DFT results

1. LaMnSbO6 in P312: r²SCAN+U ab-plane effective electron mass 7.0 m_0, conduction-band effective mass along c 9.9 m_0
2. Cs2PdAt2Cl4 in I4/mmm: r²SCAN+rVV10 ab-plane effective electron mass 2.5 m_0, conduction-band effective mass along c 0.083 m_0
3. Sn2B2O5 in P1: r2SCAN meta-GGA conduction-band effective mass 17° off the ac-plane normal 0.84 m_0, me* (2° from c*) 1.2 m_0, electron m* at 14° relative to the a axis 3.1 m_0
4. ScTaV2O6 in R3: r²SCAN+U ab-plane effective electron mass 2.2 m_0, conduction-band effective mass along c 4.6 m_0
5. Cs2CeIn2As4 in C2/m: r²SCAN+rVV10 electron effective mass along b 12 m_0
6. La2FeAlO6 in R-3: r²SCAN+U ab-plane effective electron mass 4.2 m_0, conduction-band effective mass along c 3.5 m_0
7. CsGdW2O8 in P-3m1: r2SCAN meta-GGA ab-plane effective electron mass 0.97 m_0, conduction-band effective mass along c 5.2 m_0
8. BaPrCuTe3 in Cmcm: r²SCAN+rVV10 electron effective mass along a 0.29 m_0, conduction-band effective mass along c 0.81 m_0, electron effective mass along b 0.82 m_0
9. Fe9Ti7O24 in P1: r²SCAN+U me* at 15° from b 7.6 m_0, electron m* at 14° relative to the a axis 11 m_0
10. Gd2Cu2O2SeS in P4mm: r2SCAN meta-GGA ab-plane effective electron mass 0.35 m_0, conduction-band effective mass along c 0.61 m_0
11. Na3Ce2NpS6 in C2/m: r2SCAN meta-GGA me* (⊥ ab) 0.94 m_0, electron effective mass along b 1.1 m_0, electron effective mass along a 1.1 m_0
12. Rb2AgF6 in I4/mmm: r2SCAN meta-GGA ab-plane effective electron mass 2.4 m_0, conduction-band effective mass along c 7.4 m_0
13. NaLiPaSe3 in P21/m: r²SCAN+rVV10 electron m* at 5° relative to the a axis 15 m_0, electron effective mass along b 31 m_0
14. barium germanate in P-1: r2SCAN meta-GGA electron m* at 5° relative to the a axis 0.43 m_0, conduction-band effective mass 4° off the ac-plane normal 0.44 m_0, electron effective mass in a direction tilted 2 degrees from the c axis 0.47 m_0
15. Rb2CaCu2Cl6 in C2/m: r²SCAN+rVV10 electron effective mass along b 0.44 m_0, electron effective mass along a 0.52 m_0, me* (⊥ ab) 0.64 m_0
16. Ga2GeO5 in Cmcm: r2SCAN meta-GGA conduction-band effective mass along c 0.27 m_0, electron effective mass along a 0.29 m_0, electron effective mass along b 0.30 m_0